a (010)-oriented PdNiSi₂ surface (space group Pmc2₁, orthorhombic) (11.9 Å film) was studied in PET-OMat-S (machine-learned potential), where its specific surface energy equals 1.52 J m-2.